Calculated properties

oxygen vacancy with incorporated hydrogen near the interface between amorphous HfO2 and the amorphous In3GaZn2O8 beneath it, 0.8 angstroms inside the HfO2 (amorphous) from interface 1 by HSE06 hybrid DFT (remark: one site in one model) -> total spin magnetic moment (q = +1) 0.00 Bohr magnetons, shortest bond length of the H atom, to Hf, charge state +1 2.13 angstrom, intrinsic atomic orbital (IAO) partial charge of H in charge state +1 -0.33 e
isolated neutral Na–Ar diatomic system, head-on approach along the lowest potential curve found, at the stated c.m. energy by scalar-relativistic CCSD(T) (remark: not checked against measurements) -> r_min(E = 1 eV) 2.124 angstrom, r_min(E = 3 eV) 1.824 angstrom, r_min(E = 10 eV) 1.509 angstrom, r_min(E = 30 eV) 1.205 angstrom, r_min(E = 100 eV) 0.841 angstrom, r_min(E = 300 eV) 0.604 angstrom